Simulation summary

formula & symmetry & system & functional & remark & result \\
\hline
TiCu2 & - & (001) film, about 9 Å thick (on the ordered crystal's own axes), with Co for the outermost Cu & LDA & - & density of states N(E) averaged over approximately E$_F$ ± 0.2 eV 1.019 states/eV per atom; spin polarization near the Fermi level -19.73 %; maximum local spin moment 0.414 Bohr magnetons \\
Mg₂AgCuAs₂(001) & No. 115 & d_slab = 13.3 Å & vdW-DF2 & - & density of states N(E) averaged over approximately E$_F$ ± 0.2 eV 0.099 states/eV per atom \\
TiVMnFe(110) surface & P4mm, tetragonal & 6.1 Å film & GGA-PBEsol & doubtful & density of states N(E) averaged over approximately E$_F$ ± 0.2 eV 1.215 states/eV per atom \\
Ru$_2$Ir(100) surface & Immm, orthorhombic & 5.4 Å film & RPBE & - & density of states N(E) averaged over approximately E$_F$ ± 0.2 eV 1.316 states/eV per atom \\
MoN (molybdenum mononitride) & P6$_3$/mmc, hexagonal & (11$\bar{2}$0) facet, 7.1 Å film & GGA-PBE & - & density of states N(E) averaged over approximately E$_F$ ± 0.2 eV 0.612 states/eV per atom \\
CoCdAs(100) surface & P4/nmm, tetragonal & 10.0 Å film & GGA-PBEsol & - & density of states N(E) averaged over approximately E$_F$ ± 0.2 eV 0.785 states/eV per atom; maximum local spin moment 0.004 Bohr magnetons \\
RuIr & P-6m2 & (11-20) surface, 6.8 Å film & rVV10 & - & density of states N(E) averaged over approximately E$_F$ ± 0.2 eV 1.499 states/eV per atom \\
GeSb$_2$Se$_2$Te$_2$(10$\bar{1}$1) surface & R$\bar{3}$m, rhombohedral & 3.5 Å film & r2SCAN+rVV10 & doubtful & density of states N(E) averaged over approximately E$_F$ ± 0.2 eV 0.408 states/eV per atom \\
CdSiCTe & P3m1, trigonal & - & GGA-PBEsol & - & density of states N(E) averaged over approximately E$_F$ ± 0.2 eV 0.278 states/eV per atom; average band velocity magnitude at E$_F$ 3.437 10⁵ m/s \\
theta-Al$_2$Cu(100) surface & I4/mcm, tetragonal & 12.0 Å film & GGA-PBEsol & doubtful & density of states N(E) averaged over approximately E$_F$ ± 0.2 eV 0.374 states/eV per atom \\
Ta$_2$AsP & P$\bar{6}$m2, hexagonal & - & revPBE & - & density of states N(E) averaged over approximately E$_F$ ± 0.2 eV 0.155 states/eV per atom; average band velocity magnitude at E$_F$ 3.303 10⁵ m/s \\
rock-salt ZrN & Fm-3m & - & WC & - & density of states N(E) averaged over approximately E$_F$ ± 0.2 eV 0.327 states/eV per atom; average band velocity magnitude at E$_F$ 10.35 10⁵ m/s \\
Pd4Se & P-421c & (001) surface, 8.5 Å film & r²SCAN & - & density of states N(E) averaged over approximately E$_F$ ± 0.2 eV 0.694 states/eV per atom \\
CrB-type CaSi & Cmcm & (001) surface, 7.8 Å film & optB88-vdW & - & density of states N(E) averaged over approximately E$_F$ ± 0.2 eV 0.505 states/eV per atom \\
FeCoSi$_4$(11$\bar{2}$0) surface & R$\bar{3}$m, rhombohedral & 5.7 Å film & GGA-PBE & doubtful & density of states N(E) averaged over approximately E$_F$ ± 0.2 eV 0.559 states/eV per atom \\
MnTe$_2$ (manganese ditelluride) & Pa$\bar{3}$, cubic & (001) facet, 12.8 Å film & GGA-PBE & - & density of states N(E) averaged over approximately E$_F$ ± 0.2 eV 0.594 states/eV per atom; spin polarization near the Fermi level 4.98 %; maximum local spin moment 3.605 Bohr magnetons \\
AgZr2 & I4/mmm & (001) surface, 18.2 Å film & GGA-PBEsol & - & density of states N(E) averaged over approximately E$_F$ ± 0.2 eV 1.054 states/eV per atom \\
TiRuSi(001) surface & Pnma, orthorhombic & 10.9 Å film & GGA-PBE & - & density of states N(E) averaged over approximately E$_F$ ± 0.2 eV 0.913 states/eV per atom \\
TiNbO$_4$(100) surface & I$\bar{4}$m2, tetragonal & 5.9 Å film & GGA-PBEsol & - & density of states N(E) averaged over approximately E$_F$ ± 0.2 eV 0.352 states/eV per atom; spin polarization near the Fermi level 13.12 %; maximum local spin moment 0.121 Bohr magnetons \\
C11b Hf$_2$Cu(100) surface & - & 6.3 Å film & GGA-PBEsol & - & density of states N(E) averaged over approximately E$_F$ ± 0.2 eV 1.138 states/eV per atom \\
WMo(010) surface & Cmmm, orthorhombic & 4.5 Å film & r²SCAN & - & density of states N(E) averaged over approximately E$_F$ ± 0.2 eV 0.936 states/eV per atom \\
CdI2-type iron(II) iodide & - & 2D form, 3 layers & GGA-PBE & not the ground state & density of states N(E) averaged over approximately E$_F$ ± 0.2 eV 1.025 states/eV per atom; spin polarization near the Fermi level -99.76 %; maximum local spin moment 3.436 Bohr magnetons \\
hcp thallium(0001) surface & - & 8.3 Å film & GGA-PBEsol & - & density of states N(E) averaged over approximately E$_F$ ± 0.2 eV 0.826 states/eV per atom \\
Ti$_2$Cl$_3$Br$_3$ & R3, rhombohedral & - & optB88-vdW & - & density of states N(E) averaged over approximately E$_F$ ± 0.2 eV 0.731 states/eV per atom; spin polarization near the Fermi level 99.99 %; maximum local spin moment 0.897 Bohr magnetons \\
TiP-type hafnium phosphide & P6$_3$/mmc, hexagonal & - & r²SCAN & - & density of states N(E) averaged over approximately E$_F$ ± 0.2 eV 0.255 states/eV per atom \\
MnOF & Pnma & sheet, 2 layers & rev-vdW-DF2 & - & density of states N(E) averaged over approximately E$_F$ ± 0.2 eV 0.236 states/eV per atom; spin polarization near the Fermi level 100 %; maximum local spin moment 3.711 Bohr magnetons \\
CoNiSi$_4$(100) surface & P4/nmm, tetragonal & 5.6 Å film & LDA & - & density of states N(E) averaged over approximately E$_F$ ± 0.2 eV 0.451 states/eV per atom \\
ThRh$_2$(10$\bar{1}$0) surface & P6$_3$/mmc, hexagonal & 8.1 Å film & r²SCAN & - & density of states N(E) averaged over approximately E$_F$ ± 0.2 eV 0.699 states/eV per atom \\
ZrPtGe$_2$(100) surface & Pmn2$_1$, orthorhombic & 6.2 Å film & PW91 & - & density of states N(E) averaged over approximately E$_F$ ± 0.2 eV 0.495 states/eV per atom \\
ScNbSe$_4$ & P2/m, monoclinic & 2D form, 1 layer & PBE+D3(BJ) & - & density of states N(E) averaged over approximately E$_F$ ± 0.2 eV 0.149 states/eV per atom \\
CuZnSe2 & R3m & - & PBE+D3(BJ) & - & density of states N(E) averaged over approximately E$_F$ ± 0.2 eV 0.473 states/eV per atom; average band velocity magnitude at E$_F$ 4.585 10⁵ m/s \\
VSnS3Se & Cm & sheet, 2 layers & PBE+D3(BJ) & - & density of states N(E) averaged over approximately E$_F$ ± 0.2 eV 0.465 states/eV per atom; spin polarization near the Fermi level 58.19 %; maximum local spin moment 0.919 Bohr magnetons \\